First-principles data

| Compound | Case | Theory | Remark | ¹¹⁵In quadrupolar coupling constant C_Q [MHz] |
|---|---|---|---|---|
| a-In–Ga–Zn–O with cation ratio In:Ga:Zn = 5:1:3 | In atom (bonded to 5 O; 3.67 Å from the defect) at an O vacancy (charge +2; the missing O was bonded to 1 In, 1 Ga and 1 Zn; nearest metals Ga at 1.8 Å, Zn at 2.1 Å, In at 2.4 Å, Zn at 3.3 Å and In at 3.4 Å) | HSE06 on r²SCAN geometries | such values missed their lab check, which had only other elements; a learned potential made the glass | -241 |
| a-In–Ga–Zn–O with cation ratio In:Ga:Zn = 1:3:6 | In atom (bonded to 6 O at 2.09 to 2.53 Å), defect-free, melt-quenched sample 5 | HSE06 on r²SCAN geometries | such values missed their lab check, which had only other elements; a learned potential made the glass | 288 |